crystal & case & functional & remark & E(triplet) − E(singlet) [eV] \\
\hline
a free-standing (0001) film of 6 cation layers cut from wurtzite (P63mc) GaN & 2×2 cell, with 4 × (Cl⁻ added on the positive face and H⁺ added on the negative face) per 35 Å² cell & r²SCAN+rVV10 & not checked against measurements; unsure, as the film's gap is nearly or fully closed in r2SCAN+rVV10; rough & 0.8 \\